AM05 predicts that trigonal AlHfTi₆ [P-3m1, No. 164] (2 + 2 superlattice) (remark: doubtful: it includes the strain energy of another functional's geometry) has a heat of formation of -0.1 eV per atom.
RPA@r2SCAN gives AgAuAl2S4 [P3m1] (1 + 1 superlattice) a heat of formation of -0.9 eV per atom.
SevenNet-0 (machine-learned potential) gives hexagonal CuLuSi [P6₃/mmc, No. 194] a heat of formation of -0.7 eV per atom.
MS0 gives tetragonal Rh₄ZrY₃ [P4/mmm, No. 123] (remark: doubtful: it includes the strain energy of another functional's geometry) a heat of formation of -0.9 eV per atom.
HSE06 predicts that cubic Zr₄C [Pm-3m, No. 221] (remark: doubtful: it includes the strain energy of another functional's geometry) has a heat of formation of -0.3 eV per atom.
PBEsol predicts that rock-salt AgBr [Fm-3m] has a heat of formation of -0.4 eV per atom. Experimentally, it has a formation enthalpy of -100 kJ/mol (298 K).
RPA@r2SCAN gives orthorhombic Cr₅W [Cmmm, No. 65] a heat of formation of 0.1 eV per atom.
PBEsol predicts that tetragonal Sn₂Co [I4/mcm, No. 140] has a heat of formation of -0.1 eV per atom.
r²SCAN predicts that orthorhombic ordered ZrSi₀.₅Ge₀.₅ [Pmc2₁, No. 26] (1 + 1 superlattice) has a heat of formation of -0.9 eV per atom.
PBEsol gives tetragonal GaZnRu₂Cr [P4/mmm, No. 123] (1 + 1 superlattice) a heat of formation of -0.1 eV per atom.
HSE06 gives rhombohedral GeZrO₃ [R3m, No. 160] a heat of formation of -2.5 eV per atom.
PBEsol+D3(BJ) predicts that monoclinic Zn₂Mg₂SSe₃ [Cm, No. 8] (remark: doubtful: it includes the strain energy of another functional's geometry) has a heat of formation of -0.9 eV per atom.